Calculated properties

* (101)-oriented alpha-cristobalite SiO₂ with 4.9 Q3 Si-OH surface sites per nm², band of the symmetric C-H stretch of CH2 bonded to two C (one mode per cell) at the reacting site after the step Ru(chd)(CO)3 → Ru(chd)(CO)2* + CO (chd = 1,3-cyclohexadiene), slab model with a cell area of 1.6 nm²: DFT (PBEsol) (remark: not checked against measurements; the product may have lower forms) absolute IR intensity A per cell (E-field perpendicular to the surface) 33 km/mol